DFT results

Q: What does DFT (PBEsol) give for orthorhombic CdGeRb2 (Cmcm, no. 63)?
A: The formation energy per atom is -0.11 eV atom⁻¹.

Task: estimate the PET-OMat-S (machine-learned potential) result for orthorhombic Ag5Co6Ta (Cmmm, no. 65).
Answer: formation energy per atom 0.37 eV atom⁻¹

Task: estimate the SevenNet-l3i5 (machine-learned potential) result for orthorhombic CoGeW (Pnma, no. 62) (remark: doubtful: it relaxed to a cell whose proportions differ from the given one's by over 8%).
Answer: formation energy per atom -0.11 eV atom⁻¹

Task: estimate the hybrid DFT (HSE06) result for rhombohedral Au3Pt5 (R-3m, no. 166) (remark: doubtful: it includes the strain energy of another functional's geometry).
Answer: formation energy per atom 0.03 eV atom⁻¹

Task: estimate the rSCAN result for orthorhombic La2S2Te (Immm, no. 71) (remark: doubtful: it includes the strain energy of another functional's geometry).
Answer: formation energy per atom -2.27 eV atom⁻¹

Q: What does RPA@r2SCAN give for orthorhombic AlCuPt2 (Cmmm, no. 65)?
A: The formation energy per atom is -0.69 eV atom⁻¹.

Q: What does optB88-vdW give for triclinic Pd2Pt13 (P-1, no. 2) (remark: doubtful: it includes the strain energy of another functional's geometry)?
A: The formation energy per atom is 0.00 eV atom⁻¹.

Task: estimate the DFT (r2SCAN) result for BaAgPS4 (I-4) (remark: doubtful: it relaxed to a cell whose proportions differ from the given one's by over 8%).
Answer: formation energy per atom -0.93 eV atom⁻¹

Q: What does RPA@r2SCAN give for trigonal C3NbTaW (P3m1, no. 156)?
A: The formation energy per atom is -0.40 eV atom⁻¹.

Q: What does MS2 give for tetragonal O5Sc2Sr2 (P4/mmm, no. 123) (remark: doubtful: it includes the strain energy of another functional's geometry)?
A: The formation energy per atom is -3.29 eV atom⁻¹.

Q: What does BLYP give for monoclinic Ba2BiO6Sb (Cm, no. 8) (remark: doubtful: it includes the strain energy of another functional's geometry)?
A: The formation energy per atom is -1.93 eV atom⁻¹.

Task: estimate the SevenNet-l3i5 (machine-learned potential) result for Ni3PtCu3 (R3m).
Answer: formation energy per atom 0.05 eV atom⁻¹

When KrF2 (solid) is measured, the formation enthalpy is 15.5 kJ/mol (298 K).
Q: What does HSE06+D3(BJ) give for α-KrF2 (I4/mmm) (remark: doubtful: it includes the strain energy of another functional's geometry)?
A: The formation energy per atom is 0.02 eV atom⁻¹.

Q: What does PET-OMAD-S (machine-learned potential) give for triclinic CdInLiSeTe2 (P1, no. 1) (ordering with P1 symmetry, 50% of pairs unlike)?
A: The formation energy per atom is -0.57 eV atom⁻¹.

Task: estimate the hybrid DFT (HSE06) result for TaRuCo2 (I4/mmm) (remark: doubtful: it includes the strain energy of another functional's geometry).
Answer: formation energy per atom 0.17 eV atom⁻¹

Q: What does optB88-vdW give for tetragonal Ga2ReTi2 (P4/mbm, no. 127) (remark: doubtful: it includes the strain energy of another functional's geometry)?
A: The formation energy per atom is -0.35 eV atom⁻¹.

Q: What does hybrid DFT (HSE06) give for rhombohedral AlIn2O6V (R3, no. 146) (remark: doubtful: it includes the strain energy of another functional's geometry)?
A: The formation energy per atom is -2.29 eV atom⁻¹.

Task: estimate the DFT (r2SCAN) result for AgAu2Sn (Cmc21).
Answer: formation energy per atom 0.01 eV atom⁻¹

Task: estimate the WC result for tetragonal Cs3NiO2 (P4_2/mnm, no. 136) (remark: doubtful: it includes the strain energy of another functional's geometry).
Answer: formation energy per atom -0.99 eV atom⁻¹

Q: What does DFT (PBEsol) give for orthorhombic IrRhV3 (Cmmm, no. 65)?
A: The formation energy per atom is -0.26 eV atom⁻¹.

Task: estimate the DFT (r2SCAN) result for tetragonal Cd2GaInPt4 (P4/mmm, no. 123).
Answer: formation energy per atom -0.48 eV atom⁻¹

Task: estimate the DFT (r2SCAN) result for trigonal Cd2PbSe2Te (P3m1, no. 156).
Answer: formation energy per atom -0.57 eV atom⁻¹

Q: What does WC give for hexagonal AgZnZr (P-62m, no. 189) (remark: doubtful: it includes the strain energy of another functional's geometry)?
A: The formation energy per atom is -0.13 eV atom⁻¹.

Task: estimate the hybrid DFT (HSE06) result for cubic IrRhTa6 (Pm-3, no. 200).
Answer: formation energy per atom -0.52 eV atom⁻¹